Simulation summary

underdense amorphous InGaZnO₄ of density 5.53 g/cm³, Zn atom (bonded to 4 O; 3.45 Å from the defect) at an O vacancy holding one H (charge +1; as H on metal; the missing O was bonded to 1 Ga and 2 Zn; nearest metals Ga at 1.7 Å, Zn at 1.8 Å, Zn at 2.4 Å, Zn at 3.3 Å and Zn at 3.4 Å) by HSE06 on r2SCAN geometries (remark: such values missed their lab check; a learned potential made the glass) → quadrupole coupling C_Q of ⁶⁷Zn 32.7 MHz